Computed values

compound	symmetry	method	mean free path of electrons at 300 K [nm]
ErNiZnSi₂	P4/nmm, #129	phonons alone in r2SCAN, at 300 K	12.2
V₃MoN₄	P-6m2, #187	phonons alone in PBEsol, at 300 K	17.6